DFT results

Within PBEsol, orthorhombic Nb1 Si6 Ta1 W1 (Fmm2) is found to have a mean density of states in a window of roughly ±0.2 eV centred on EF of 0.263 states/eV per atom.
A (0001) slab of trigonal Pd1 Rh2 (P-3m1) (film 19.8 angstroms in thickness) was studied in HISS+SOC, where its mean density of states in a window of roughly ±0.2 eV centred on EF equals 0.840 states/eV per atom.
A (10-10) slab of hexagonal Al2 Ir1 (P-62m) (film 6.1 angstroms in thickness) was studied in HSE06 (remark: doubtful), where its mean density of states in a window of roughly ±0.2 eV centred on EF equals 0.355 states/eV per atom.
Within LDA+SOC, BaGa (P63/mmc) is found to have a mean density of states in a window of roughly ±0.2 eV centred on EF of 1.062 states/eV per atom.
A (100) slab of monoclinic C1 O5 Ti4 (C2/m) (film 18.3 angstroms in thickness) was studied in LDA+U, where its mean density of states in a window of roughly ±0.2 eV centred on EF equals 0.331 states/eV per atom.
Within vdW-DF, tetragonal Ir3 Rh2 (I4/mmm) is found to have a mean density of states in a window of roughly ±0.2 eV centred on EF of 1.096 states/eV per atom.
monoclinic Mo3 Nb2 W2 (C2/m) was studied in SG4, where its mean density of states in a window of roughly ±0.2 eV centred on EF equals 0.494 states/eV per atom.
Within r2SCAN, a (110) slab of orthorhombic Au1 C1 Zr3 (Cmcm) (film 12.9 angstroms in thickness) is found to have a mean density of states in a window of roughly ±0.2 eV centred on EF of 0.618 states/eV per atom.
Within BEEF-vdW, a (100) slab of orthorhombic Mo1 O4 Ta1 (Cmmm) (film 6.9 angstroms in thickness) is found to have a mean density of states in a window of roughly ±0.2 eV centred on EF of 0.679 states/eV per atom.
The (11-20) surface of Y2SiSe (R-3m) (6.1 Å film) was studied in PBEsol, where its mean density of states in a window of roughly ±0.2 eV centred on EF equals 0.851 states/eV per atom.
Within LDA, a (100) slab of tetragonal Fe1 Nb2 (I4/mcm) (film 12.0 angstroms in thickness) is found to have a mean density of states in a window of roughly ±0.2 eV centred on EF of 1.165 states/eV per atom.
Within vdW-DF-cx, W6Ag (R-3) is found to have a mean density of states in a window of roughly ±0.2 eV centred on EF of 0.579 states/eV per atom.